Computed values

Task: estimate the GGA-PBEsol result for the clean TaC(100) surface with an adsorbed Ta_5 cluster (lowest-energy isomer identified, without surface reaction) (remark: the same calculation in r2SCAN+rVV10 missed its lab check; rests on an intact structure that is metastable against reacting with the surface).
Answer: fragmentation energy into adsorbed clusters of 3 and 2 atoms 2.79 eV

Task: estimate the GGA-PBEsol result for the clean RuO2(110) surface with an adsorbed Ru_5 cluster (lowest-energy isomer identified, without surface reaction) (remark: the same calculation in r2SCAN+rVV10 missed its lab check; rests on an intact structure that is metastable against reacting with the surface; the slab's magnetism may be an artefact).
Answer: fragmentation energy into adsorbed clusters of 3 and 2 atoms 2.17 eV

Q: What does GGA-PBEsol give for ruthenium cluster (n = 5) on a monolayer WSe2 support (lowest-energy isomer identified, without surface reaction) (remark: the same calculation in r2SCAN+rVV10 missed its lab check; rests on an intact structure that is metastable against reacting with the surface)?
A: The fragmentation energy into adsorbed clusters of 3 and 2 atoms is 4.40 eV.